## Cu (111), bare, reaction C4H7O2* + H2O → nPrCOOH + OH* at a full inhibitor layer of butanoic acid (bound by nPrCOOH → C4H7O2* + ½ H2; 6.1 per nm²), 1.48 nm² supercell, gas pressure 10 Pa
transition-state theory on optB88-vdW//r2SCAN+rVV10 results
remark: r2SCAN+rVV10 missed its lab check on layers' densities and losses; a higher saddle may lie on the way; a lower path may exist; includes a rearrangement of the surface; may be too slow, as its settled product isn't used
log10 of the site-normalised net rate (s⁻¹) at 150 °C, parallel reactions not considered: -4.6
log10 of the site-normalised net rate (s⁻¹) at 250 °C, parallel reactions not considered: -3.4
log10 of the site-normalised net rate (s⁻¹) at 350 °C, parallel reactions not considered: -2.6
log10 of the site-normalised net rate (s⁻¹) at 450 °C, parallel reactions not considered: -2.1

## chlorinated m-HfO2(-111) (2.3 terminal Cl/nm², 6.9 bridging Cl/nm²), reaction Cl* + Hf(NMe2)4 → NMe2* + HfCl(NMe2)3 (Hf(NMe2)4 = tetrakis(dimethylamido)hafnium), 1.31 nm² supercell, gas pressure 10 Pa
transition-state theory on rev-vdW-DF2//r2SCAN+rVV10 results
remark: this method missed its lab check on sticking probabilities; a lower path may exist; includes the strain of a crowded layer
log10 of the site-normalised net rate (s⁻¹) at 150 °C, parallel reactions not considered: -15.9
log10 of the site-normalised net rate (s⁻¹) at 250 °C, parallel reactions not considered: -14.0
log10 of the site-normalised net rate (s⁻¹) at 350 °C, parallel reactions not considered: -12.7
log10 of the site-normalised net rate (s⁻¹) at 450 °C, parallel reactions not considered: -11.7

## rutile SnO2(110) terminated by 4.7 terminal and 4.7 bridging OH groups per nm², reaction O-[C3H9Si]* + Ru(EtCp)2 → O-Ru(EtCp)* + [C3H9Si]EtCp (Ru(EtCp)2 = bis(ethylcyclopentadienyl)ruthenium) at a full inhibitor layer of (dimethylamino)trimethylsilane (bound by SiMe3(NMe2) + H* → SiC3H9* + C2H7N; 2.3 per nm²), less one molecule per cell,, 1.29 nm² supercell, gas pressure 10 Pa
transition-state theory on rev-vdW-DF2//r2SCAN+rVV10 results
remark: not checked against measurements; a higher saddle may lie on the way; a product has no bond to the surface, and might desorb; from a constrained structure, not a true saddle; may be too low, as electrons probably enter the slab's coarsely sampled conduction band; other bonds change too; sensitive to the slab's thickness; the true top may be higher; with estimated vibrations
log10 of the site-normalised net rate (s⁻¹) at 150 °C, parallel reactions not considered: -42.2
log10 of the site-normalised net rate (s⁻¹) at 250 °C, parallel reactions not considered: -33.5
log10 of the site-normalised net rate (s⁻¹) at 350 °C, parallel reactions not considered: -27.6

## amorphous SiO2 film surface with an areal OH density of 4.1/nm², reaction Si(OH)(OtBu)3 → C12H27O4Si* + H* (by O-H scission, and then H2O leaves to the gas; Si(OH)(OtBu)3 = tris(tert-butoxy)(hydroxy)silane) at a full inhibitor layer of (dimethylamino)trimethylsilane (bound by SiMe3(NMe2) + H* → SiC3H9* + C2H7N; 2.8 per nm²), 1.45 nm² supercell, gas pressure 10 Pa
transition-state theory on r2SCAN+rVV10 results
remark: not checked against measurements; a higher saddle may lie on the way; an unconfirmed saddle; one patch of a glass that a learned potential made; the slab has a lower form; with estimated vibrations
log10 of the site-normalised net rate (s⁻¹) at 150 °C, parallel reactions not considered: -29.1
log10 of the site-normalised net rate (s⁻¹) at 250 °C, parallel reactions not considered: -24.4
log10 of the site-normalised net rate (s⁻¹) at 350 °C, parallel reactions not considered: -21.1